Simulation summary

ZrO2 [P42/nmc], holes; HSE06 + SOC; Seebeck coefficient at 600 K (doping 1e+18 per cm³): 858 μV/K; Seebeck coefficient at 600 K (doping 1e+19 per cm³): 660 μV/K; Seebeck coefficient at 600 K (doping 1e+20 per cm³): 461 μV/K; Seebeck coefficient at 600 K (doping 1e+21 per cm³): 267 μV/K
monoclinic BiGaCl4 [C2/c, #15], electrons; r2SCAN + SOC; Seebeck coefficient at 600 K (doping 1e+18 per cm³): -659 μV/K; Seebeck coefficient at 600 K (doping 1e+19 per cm³): -461 μV/K; Seebeck coefficient at 600 K (doping 1e+20 per cm³): -264 μV/K; Seebeck coefficient at 600 K (doping 1e+21 per cm³): -76 μV/K
monoclinic Tl2ZrS3 [P2_1/m, #11], holes; r2SCAN + SOC (remark: The undoped crystal's own electrons and holes change the coefficient by 10 μV/K or more up to 10¹⁸ per cm³ at 900 K, and the second set's often at heavier doping and lower temperature too. Those values hang on the gap, and on giving electrons and holes the same relaxation time. r2SCAN usually makes a gap too narrow. HSE06 gives these bands a gap of 1.31 eV); Seebeck coefficient at 600 K (doping 1e+18 per cm³): 511 μV/K; Seebeck coefficient at 600 K (doping 1e+19 per cm³): 315 μV/K; Seebeck coefficient at 600 K (doping 1e+20 per cm³): 136 μV/K; Seebeck coefficient at 600 K (doping 1e+21 per cm³): 43 μV/K
orthorhombic ordered Hg0.5Zn0.5Se [Pmn2_1, #31], holes; HSE06 + SOC; Seebeck coefficient at 600 K (doping 1e+18 per cm³): 528 μV/K; Seebeck coefficient at 600 K (doping 1e+19 per cm³): 334 μV/K; Seebeck coefficient at 600 K (doping 1e+20 per cm³): 162 μV/K; Seebeck coefficient at 600 K (doping 1e+21 per cm³): 65 μV/K
LaSb5O12 [R-3m], electrons; r2SCAN + SOC; Seebeck coefficient at 600 K (doping 1e+18 per cm³): -734 μV/K; Seebeck coefficient at 600 K (doping 1e+19 per cm³): -536 μV/K; Seebeck coefficient at 600 K (doping 1e+20 per cm³): -338 μV/K; Seebeck coefficient at 600 K (doping 1e+21 per cm³): -140 μV/K
orthorhombic strontium bismuth tantalate [Cmc2_1, #36], electrons; HSE06 + SOC; Seebeck coefficient at 600 K (doping 1e+18 per cm³): -569 μV/K; Seebeck coefficient at 600 K (doping 1e+19 per cm³): -372 μV/K; Seebeck coefficient at 600 K (doping 1e+20 per cm³): -186 μV/K; Seebeck coefficient at 600 K (doping 1e+21 per cm³): -63 μV/K
monoclinic In2SiTe6 [C2/c, #15], holes; HSE06 + SOC; Seebeck coefficient at 600 K (doping 1e+18 per cm³): 696 μV/K; Seebeck coefficient at 600 K (doping 1e+19 per cm³): 498 μV/K; Seebeck coefficient at 600 K (doping 1e+20 per cm³): 300 μV/K; Seebeck coefficient at 600 K (doping 1e+21 per cm³): 103 μV/K
rhombohedral TlDyTe2 [R-3m, #166], electrons; r2SCAN + SOC (remark: The undoped crystal's own electrons and holes change the coefficient by 10 μV/K or more up to 10¹⁸ per cm³ at 600 K and up to 10¹⁹ at 900 K, and the second set's often at heavier doping and lower temperature too. Those values hang on the gap, and on giving electrons and holes the same relaxation time. r2SCAN usually makes a gap too narrow. In the DFT code and without spin-orbit coupling, HSE06 gives these bands a gap of 0.95 eV); Seebeck coefficient at 600 K (doping 1e+18 per cm³): -658 μV/K; Seebeck coefficient at 600 K (doping 1e+19 per cm³): -490 μV/K; Seebeck coefficient at 600 K (doping 1e+20 per cm³): -293 μV/K; Seebeck coefficient at 600 K (doping 1e+21 per cm³): -103 μV/K
SrAl2Si2O8 [P-3c1], holes; r2SCAN + SOC; Seebeck coefficient at 600 K (doping 1e+18 per cm³): 764 μV/K; Seebeck coefficient at 600 K (doping 1e+19 per cm³): 566 μV/K; Seebeck coefficient at 600 K (doping 1e+20 per cm³): 368 μV/K; Seebeck coefficient at 600 K (doping 1e+21 per cm³): 175 μV/K
orthorhombic ScAsS3 [Pnma, #62], electrons; r2SCAN + SOC (remark: The undoped crystal's own electrons and holes change the coefficient by 10 μV/K or more up to 10¹⁸ per cm³ at 900 K, and the second set's often at heavier doping and lower temperature too. Those values hang on the gap, and on giving electrons and holes the same relaxation time. r2SCAN usually makes a gap too narrow. HSE06 gives these bands a gap of 1.58 eV); Seebeck coefficient at 600 K (doping 1e+18 per cm³): -648 μV/K; Seebeck coefficient at 600 K (doping 1e+19 per cm³): -449 μV/K; Seebeck coefficient at 600 K (doping 1e+20 per cm³): -249 μV/K; Seebeck coefficient at 600 K (doping 1e+21 per cm³): -37 μV/K
rhombohedral Ag3SF [R3, #146], electrons; r2SCAN + SOC (remark: The undoped crystal's own electrons and holes change the coefficient by 10 μV/K or more up to 10¹⁹ per cm³ at 900 K, and the second set's often at heavier doping and lower temperature too. Those values hang on the gap, and on giving electrons and holes the same relaxation time. r2SCAN usually makes a gap too narrow. HSE06 gives these bands a gap of 1.43 eV); Seebeck coefficient at 600 K (doping 1e+18 per cm³): -429 μV/K; Seebeck coefficient at 600 K (doping 1e+19 per cm³): -243 μV/K; Seebeck coefficient at 600 K (doping 1e+20 per cm³): -91 μV/K
AgSc(CO3)2 [C2/c], holes; r2SCAN + SOC (remark: The holes are so heavy that they may hop rather than move in bands, which the calculation assumes); Seebeck coefficient at 600 K (doping 1e+18 per cm³): 829 μV/K; Seebeck coefficient at 600 K (doping 1e+19 per cm³): 630 μV/K; Seebeck coefficient at 600 K (doping 1e+20 per cm³): 432 μV/K; Seebeck coefficient at 600 K (doping 1e+21 per cm³): 231 μV/K
orthorhombic indium(III) sulfide [Imm2, #44], electrons; r2SCAN + SOC; Seebeck coefficient at 600 K (doping 1e+18 per cm³): -390 μV/K; Seebeck coefficient at 600 K (doping 1e+19 per cm³): -201 μV/K; Seebeck coefficient at 600 K (doping 1e+20 per cm³): -67 μV/K
SrGe4O9 [P321], electrons; HSE06 + SOC; Seebeck coefficient at 600 K (doping 1e+18 per cm³): -459 μV/K; Seebeck coefficient at 600 K (doping 1e+19 per cm³): -265 μV/K; Seebeck coefficient at 600 K (doping 1e+20 per cm³): -100 μV/K
Ga2Ge2O7 [P21/c], electrons; HSE06 + SOC; Seebeck coefficient at 600 K (doping 1e+18 per cm³): -438 μV/K; Seebeck coefficient at 600 K (doping 1e+19 per cm³): -245 μV/K; Seebeck coefficient at 600 K (doping 1e+20 per cm³): -87 μV/K
monoclinic LiAlP2S6 [C2/c, #15], electrons; HSE06 + SOC; Seebeck coefficient at 600 K (doping 1e+18 per cm³): -684 μV/K; Seebeck coefficient at 600 K (doping 1e+19 per cm³): -485 μV/K; Seebeck coefficient at 600 K (doping 1e+20 per cm³): -287 μV/K; Seebeck coefficient at 600 K (doping 1e+21 per cm³): -94 μV/K